First-principles data

formation of HCl and GeH(OH)2(OGeH3) from HOCl and GeH(OH)2(GeH3) in aqueous solution, un-ionized molecules at 1 M in pure water, without explicit solvation by ωB97M-V/C-PCM//B3LYP-D4 (remark: checked against only a few measurements) => Gibbs free energy of reaction at 25 °C -292.1 kJ/mol
the reaction Ti(C6H6)2* → Ti(C6H6)* + C6H6* on Si/Ti-terminated Ti5Si3(0001) by rev-vdW-DF2 (remark: this method puts whole depositions too far uphill; the program warned about an electronic state) => reaction energy E_rxn, non-interacting separate adsorbates -1.55 eV